Q: What does GAM give for Ta3MoN2 (P-3m1) (P-3m1 order with 25% unlike pairs) (remark: doubtful: it includes the strain energy of another functional's geometry)?
A: The energy difference ΔE with respect to the P3m1 ordered configuration is 0.839 meV/atom.

Q: What does vdW-DF-C09 give for HfZr3P4 (P-3m1) (P-3m1 order with 20% unlike pairs) (remark: doubtful: it includes the strain energy of another functional's geometry)?
A: The energy difference ΔE with respect to the P3m1 ordered configuration is 0.047 meV/atom.

Task: estimate the AM05 result for HfNbMo2N4 (P-3m1, #164) (P-3m1 ordering, 33% unlike pairs) (remark: doubtful: it includes the strain energy of another functional's geometry).
Answer: energy difference ΔE with respect to the P3m1 ordered configuration -0.671 meV/atom

Q: What does r2SCAN+SOC give for BaSrZn6In (P-3m1) (P-3m1 order with 100% unlike pairs) (remark: doubtful: it includes the strain energy of another functional's geometry)?
A: The energy difference ΔE with respect to the P3m1 ordered configuration is 0.951 meV/atom.

Task: estimate the HSE06 hybrid DFT result for Hf3TiBi2As2 (P-3m1) (P-3m1 order with 50% unlike pairs) (remark: doubtful: it includes the strain energy of another functional's geometry).
Answer: energy difference ΔE with respect to the P3m1 ordered configuration 0.136 meV/atom

Q: What does rMS-RPBEl give for ScHf3C2Te2 (P-3m1, #164) (P-3m1 ordering, 17% unlike pairs) (remark: doubtful: it includes the strain energy of another functional's geometry)?
A: The energy difference ΔE with respect to the P3m1 ordered configuration is 0.098 meV/atom.

Q: What does r2SCAN+D3(BJ) give for Au2SnBi (P-3m1, #164) (remark: doubtful: it includes the strain energy of another functional's geometry)?
A: The energy difference ΔE with respect to the P3m1 ordered configuration is 0.707 meV/atom.

Task: estimate the MACE-MPA-0 (machine-learned potential) result for Pb3SnCd2Te6 (P-3m1, #164) (P-3m1 ordering, 0% unlike pairs).
Answer: energy difference ΔE with respect to the P3m1 ordered configuration -0.523 meV/atom

Task: estimate the optB86b-vdW result for ZrTiVN3 (P-3m1, #164) (P-3m1 ordering, 33% unlike pairs) (remark: doubtful: it includes the strain energy of another functional's geometry).
Answer: energy difference ΔE with respect to the P3m1 ordered configuration -2.633 meV/atom

Q: What does mBEEF give for Zr3TiSb4 (P-6m2, #187) (P-6m2 ordering, 50% unlike pairs) (remark: doubtful: it includes the strain energy of another functional's geometry)?
A: The energy difference ΔE with respect to the P3m1 ordered configuration is 0.075 meV/atom.

Q: What does DFT-LDA give for Hf3TiC2S2 (P-6m2, #187) (remark: doubtful: it includes the strain energy of another functional's geometry)?
A: The energy difference ΔE with respect to the P3m1 ordered configuration is 1.802 meV/atom.

Q: What does LDA (VWN) give for WSSe (P-6m2) (P-6m2 order with 0% unlike pairs) (remark: doubtful: it includes the strain energy of another functional's geometry)?
A: The energy difference ΔE with respect to the P3m1 ordered configuration is 2.281 meV/atom.

Q: What does WC give for HfAlNbN3 (P-3m1, #164) (P-3m1 ordering, 33% unlike pairs) (remark: doubtful: it includes the strain energy of another functional's geometry)?
A: The energy difference ΔE with respect to the P3m1 ordered configuration is 16.94 meV/atom.

Q: What does WC give for Hf3TiP4 (P-3m1) (remark: doubtful: it includes the strain energy of another functional's geometry)?
A: The energy difference ΔE with respect to the P3m1 ordered configuration is 2.717 meV/atom.

Task: estimate the SCAN result for Nb3TiSi2Sn2 (P-3m1, #164) (P-3m1 ordering, 20% unlike pairs) (remark: doubtful: it includes the strain energy of another functional's geometry).
Answer: energy difference ΔE with respect to the P3m1 ordered configuration 1.437 meV/atom

Q: What does rev-vdW-DF2 give for AgAuCu3In (P-3m1, #164) (P-3m1 ordering, 0% unlike pairs) (remark: doubtful: it includes the strain energy of another functional's geometry)?
A: The energy difference ΔE with respect to the P3m1 ordered configuration is 22.95 meV/atom.

Task: estimate the optB88-vdW result for Ti3TaAl2N2 (P-6m2, #187) (remark: doubtful: it includes the strain energy of another functional's geometry).
Answer: energy difference ΔE with respect to the P3m1 ordered configuration 4.435 meV/atom

Q: What does r2SCAN-L give for Hf3ZrC2S2 (P-3m1, #164) (remark: doubtful: it includes the strain energy of another functional's geometry)?
A: The energy difference ΔE with respect to the P3m1 ordered configuration is -0.024 meV/atom.

Task: estimate the HSE06 hybrid DFT result for Pb5Se4Te (P-6m2, #187) (remark: doubtful: it includes the strain energy of another functional's geometry).
Answer: energy difference ΔE with respect to the P3m1 ordered configuration -0.523 meV/atom

Task: estimate the HSE06 hybrid DFT result for Ti3VC2P2 (P-6m2, #187) (P-6m2 ordering, 15% unlike pairs) (remark: doubtful: it includes the strain energy of another functional's geometry).
Answer: energy difference ΔE with respect to the P3m1 ordered configuration 5.391 meV/atom